Crystal  Case  Method  Remark  Result
wz-Al0.75Sc0.25N with Si and compensating vacancies on 12.5% and 4.17% of the cation lattice sites, respectively  no applied stress, one SQS realization with cell contents Al28Sc12Si6N48, uniformly poled (one domain)  PBEsol  the same calculation in r2SCAN+rVV10 missed its lab check  piezoelectric strain constant d33 16.3 pm/V; piezoelectric strain constant d31 -5.6 pm/V; piezoelectric strain constant d15 -2.5 pm/V; effective thin-film piezoelectric constant d33,f, clamped in plane, along c 10.70 pm/V
Ga-Lu co-doped wurtzite AlN with 4.17% Ga and 4.17% Lu on the cation sites  no applied stress, one SQS realization with cell contents Al44Ga2Lu2N48, uniformly poled (one domain)  HSE06  the same calculation in r2SCAN+rVV10 missed its lab check  piezoelectric strain constant d33 6.0 pm/V; piezoelectric strain constant d31 -2.5 pm/V; piezoelectric strain constant d15 -2.8 pm/V; effective thin-film piezoelectric constant d33,f, clamped in plane, along c 4.39 pm/V
wurtzite AlN with Ca on 25% of the cation sites and Si on 25% of the cation sites  stress-free, one quasi-random Al24Ca12Si12N48 cell, single domain  PBEsol  the same calculation in r2SCAN+rVV10 missed its lab check; functionals disagree widely  piezoelectric strain constant d33 8.6 pm/V; effective thin-film piezoelectric constant d33,f, clamped in plane, along c 5.39 pm/V
Hf0.5Zr0.5O2:Sn (Pca2₁, Sn on 6.25% of cation sites)  fully relaxed, one Hf15Zr15Sn2O64 special quasirandom structure (SQS), single-domain, x_1 along the long axis and x_3 along P, with P referenced to fluorite  PBEsol  not checked against measurements  piezoelectric strain constant d33 -2.7 pm/V; piezoelectric strain constant d31 -4.3 pm/V; piezoelectric strain constant d32 -2.1 pm/V; piezoelectric strain constant d15 -3.9 pm/V; piezoelectric strain constant d24 7.4 pm/V; effective thin-film piezoelectric constant d33,f, clamped in plane, along c -4.56 pm/V
Li-Sc co-doped wurtzite ZnO with 25% Li and 25% Sc on the cation sites  no applied stress, one SQS realization with cell contents Zn24Li12Sc12O48, uniformly poled (one domain)  r2SCAN  the same calculation in r2SCAN+rVV10 missed its lab check; uncertain, as one strain is very soft  piezoelectric strain constant d33 114.0 pm/V; piezoelectric strain constant d31 -46.1 pm/V; piezoelectric strain constant d15 -5.1 pm/V
Be-Ti co-doped wurtzite GaN with 8.33% Be and 8.33% Ti on the cation sites  no applied stress, one SQS realization with cell contents Ga40Be4Ti4N48, uniformly poled (one domain)  r2SCAN  the same calculation in r2SCAN+rVV10 missed its lab check  piezoelectric strain constant d33 2.6 pm/V; piezoelectric strain constant d31 -1.2 pm/V; piezoelectric strain constant d15 -2.0 pm/V; effective thin-film piezoelectric constant d33,f, clamped in plane, along c 1.92 pm/V
Pca2_1 ZrO2:Al with 6.25% Al on the cation sublattice and 1.56% compensating plus 1.56% uncompensated V_O on the O sublattice  fully relaxed, one Zr30Al2O62 special quasirandom structure (SQS), single-domain, x_1 along the long axis and x_3 along P, with P referenced to fluorite  r2SCAN  not checked against measurements; uncertain, as one strain is very soft  piezoelectric strain constant d33 -1.9 pm/V; piezoelectric strain constant d31 -4.6 pm/V; piezoelectric strain constant d32 -2.5 pm/V; piezoelectric strain constant d15 -7.3 pm/V; piezoelectric strain constant d24 13.0 pm/V
wurtzite ZnO with In on 12.5% of the cation sites and compensating vacancies on 6.25% of the cation sites  stress-free, one quasi-random Zn39In6O48 cell, single domain  HSE06  the same calculation in r2SCAN+rVV10 missed its lab check  piezoelectric strain constant d33 14.6 pm/V; piezoelectric strain constant d31 -5.8 pm/V; piezoelectric strain constant d15 -8.5 pm/V; effective thin-film piezoelectric constant d33,f, clamped in plane, along c 8.46 pm/V
polar orthorhombic (Pca21) ZrO2 with La on 3.12% of the cation sites and Ta on 3.12% of the cation sites  fully relaxed, one Zr30LaTaO64 special quasirandom structure (SQS), single-domain, x_1 along the long axis and x_3 along P, with P referenced to fluorite  LDA  not checked against measurements  piezoelectric strain constant d33 -4.1 pm/V; piezoelectric strain constant d31 -1.2 pm/V; piezoelectric strain constant d32 -2.5 pm/V; piezoelectric strain constant d15 -2.0 pm/V; piezoelectric strain constant d24 9.6 pm/V; effective thin-film piezoelectric constant d33,f, clamped in plane, along c -5.40 pm/V
wurtzite-structure AlN with 25% of its cation sites occupied by Sb  no applied stress, one SQS realization with cell contents Al36Sb12N48, uniformly poled (one domain)  r2SCAN  the same calculation in r2SCAN+rVV10 missed its lab check  piezoelectric strain constant d33 -0.2 pm/V; piezoelectric strain constant d31 0.9 pm/V; piezoelectric strain constant d15 -1.9 pm/V; effective thin-film piezoelectric constant d33,f, clamped in plane, along c 0.43 pm/V
polar orthorhombic (Pca21) ZrO2 with In on 3.12% of the cation sites and Nb on 3.12% of the cation sites  fully relaxed, one Zr30InNbO64 special quasirandom structure (SQS), single-domain, x_1 along the long axis and x_3 along P, with P referenced to fluorite  HSE06  not checked against measurements  piezoelectric strain constant d33 -1.6 pm/V; piezoelectric strain constant d31 -5.9 pm/V; piezoelectric strain constant d32 -2.4 pm/V; piezoelectric strain constant d15 -4.7 pm/V; piezoelectric strain constant d24 7.4 pm/V; effective thin-film piezoelectric constant d33,f, clamped in plane, along c -3.79 pm/V
wurtzite GaN with Zn on 4.17% of the cation sites and Hf on 4.17% of the cation sites  stress-free, one quasi-random Ga44Zn2Hf2N48 cell, single domain  r2SCAN  the same calculation in r2SCAN+rVV10 missed its lab check  piezoelectric strain constant d33 3.1 pm/V; piezoelectric strain constant d31 -1.5 pm/V; piezoelectric strain constant d15 -3.0 pm/V; effective thin-film piezoelectric constant d33,f, clamped in plane, along c 2.23 pm/V
Mo-doped polar orthorhombic (Pca2_1) HfO2 with Mo on 12.5% of the cation sites and compensating vacancies on 6.25% of the cation sites  fully relaxed, one Hf26Mo4O64 special quasirandom structure (SQS), single-domain, x_1 along the long axis and x_3 along P, with P referenced to fluorite  r2SCAN+rVV10  not checked against measurements; uncertain, as one strain is very soft; functionals disagree widely  piezoelectric strain constant d33 -3.0 pm/V
polar orthorhombic (Pca21) HfO2 with Lu on 6.25% of the cation sites and compensating vacancies on 1.56% of the O sites  stress-free, one quasi-random Hf30Lu2O63 cell, single domain, axis 1 the long one and 3 along the polarization as counted from fluorite  r2SCAN  not checked against measurements  piezoelectric strain constant d33 -1.4 pm/V; piezoelectric strain constant d31 -3.1 pm/V; piezoelectric strain constant d32 -1.8 pm/V; piezoelectric strain constant d15 -2.9 pm/V; piezoelectric strain constant d24 6.6 pm/V; effective thin-film piezoelectric constant d33,f, clamped in plane, along c -2.88 pm/V
Mg-Sn co-doped wurtzite GaN with 4.17% Mg and 4.17% Sn on the cation sites  no applied stress, one SQS realization with cell contents Ga44Mg2Sn2N48, uniformly poled (one domain)  LDA  the same calculation in r2SCAN+rVV10 missed its lab check  piezoelectric strain constant d33 3.2 pm/V; piezoelectric strain constant d31 -1.7 pm/V; piezoelectric strain constant d15 -3.7 pm/V; effective thin-film piezoelectric constant d33,f, clamped in plane, along c 2.30 pm/V
polar orthorhombic (Pca21) Hf0.5Zr0.5O2 with Y on 12.5% of the cation sites and Nb on 12.5% of the cation sites  fully relaxed, one Hf12Zr12Y4Nb4O64 special quasirandom structure (SQS), single-domain, x_1 along the long axis and x_3 along P, with P referenced to fluorite  LDA  not checked against measurements  piezoelectric strain constant d33 -3.6 pm/V; piezoelectric strain constant d31 -1.9 pm/V; piezoelectric strain constant d32 -2.3 pm/V; piezoelectric strain constant d15 -2.3 pm/V; piezoelectric strain constant d24 9.7 pm/V; effective thin-film piezoelectric constant d33,f, clamped in plane, along c -5.01 pm/V